Simulation summary

| compound | space group | case | method | remark | result | experiment |
|---|---|---|---|---|---|---|
| Pt2Si | P31m | Pt_Si (q = 0) (site 2 of 2), 27 atoms per supercell | DFT-PBEsol | - | N(E) within ~0.4 eV of E_F 0.431 states/eV per atom | - |
| InNbO4 | P2/c | (001) surface, 5.2 Å film | DFT-PBE | - | CBM depth below vacuum 4.4 eV | - |
| CrO3 | Ama2 | - | GW (G0W0 from PBE) | - | calculated energy band gap 4.0 eV | band gap 2.0 eV |
| ordered In0.8Ga0.2P | R3m | - | PET-OMat-S (machine-learned potential) | without LO-TO splitting | top zone-centre optical mode 344 1/cm | - |
| MoAl5 | C2/c | Sn substituting for Al (next to 10 Al and 2 Mo), 1 in 30 | DFT-r2SCAN | - | length of lattice vector a 8.545 Å; cell parameter along the b axis 4.920 Å; unit-cell parameter c 9.230 Å; average distance from the impurity site to the 12 nearest atoms 2.850 Å; relative change in mean atomic volume 1.491 % | - |
| GeSi2 | P-3m1 | (11-20) surface, 7.8 Å film, hydrogen-capped | DFT-PBEsol | - | film thickness t between the outermost non-hydrogen atom centers 5.855 Å; closest contact distance among atoms other than hydrogen 2.342 Å | - |
| TiHfCN | I-4m2 | - | AM05 | - | N(E) within ~0.4 eV of E_F 0.280 states/eV per atom | - |
| AlAs(110) surface | - | 14.2 Å slab | DFT-PBE | - | CBM depth below vacuum 4.4 eV | AlAs (F-43m): electron affinity 3.5 eV (300 K) |
| ε-FeSi(001) surface | - | 8.8 Å slab | DFT-r2SCAN | - | mean nearest-neighbour distance 2.296 Å; slab thickness between the outermost nuclei 7.632 Å; shortest interatomic contact 2.259 Å | - |
| Pt2SnSe6 | P-3m1 | V_Se (q = 0) (site 1 of 3), 36 atoms per supercell | rev-vdW-DF2 | doubtful: the average over energy may be far from the value at the Fermi level itself, and can even change the other way | N(E) within ~0.4 eV of E_F 0.269 states/eV per atom | - |
| AlLiO2 | P4/mmm | - | HSE06@PBE | - | calculated energy band gap 5.9 eV | - |
| ordered Ge1.5Si1.5C | P3m1 | - | DFT-PBEsol | - | length of lattice vector a 3.492 Å; unit-cell parameter c 11.91 Å | - |
| CuPt-ordered InAlP2 | R3m | (11-20) surface, 16.2 Å film | rVV10 | - | ionisation energy 5.5 eV | - |
| MnCdV2O7 | C2 | - | MACE-MPA-0 (machine-learned potential) | - | bulk modulus 90 GPa | - |
| CuLiO2(100) surface | C2/m | 12.5 Å slab | LAK | - | CBM depth below vacuum 5.7 eV | - |
| Ga2AlNP2 | Imm2 | (100) surface, 5.4 Å film | PW91 | - | CBM depth below vacuum 4.7 eV | - |
| TiSi2C3 | I-4m2 | V_Ti (q = 0), 54 atoms per supercell | DFT-r2SCAN | doubtful | total magnetization of the cell 2 μB | - |
| Bi2O2S(101) surface | I4/mmm | 7.4 Å slab | HSE06@PBE | - | ionisation energy 5.6 eV | - |
| HgCdSSe | R3m | - | revPBE | - | calculated gap between the highest occupied and lowest unoccupied levels 0.000 eV | - |
| SnSi4C3Ge2 | P3m1 | neutral Ge-on-Si antisite (site 1 of 4), 30-atom cell | rev-vdW-DF2 | - | N(E) within ~0.4 eV of E_F 0.172 states/eV per atom | - |
| monoclinic Ga2S3(010) surface | Cc | 9.8 Å slab | PBE+D3(BJ) | - | CBM depth below vacuum 4.2 eV | - |
| AlTaO4 | I41md | (110) surface, 9.2 Å film | HSE06@PBE | - | CBM depth below vacuum 4.2 eV | - |
| PbAs2O6 | P-31m | - | DFT-PBEsol | doubtful: it includes the strain energy of another functional's geometry | ΔH_f -1.3 eV atom⁻¹ | - |
| CaF2-type Al2Pt | - | In_Al, on 1 of 16 sublattice sites | DFT-PBE | doubtful: it includes the strain energy of another functional's geometry | ΔE_sub 1.1 eV | - |